TaSn2S5Se, neutral Se monovacancy in a sheet, supercell size: 36 atoms, reference: pure elements / DFT (PBE) (remark: doubtful: it includes the strain energy of another functional's geometry) / formation energy 0.66 eV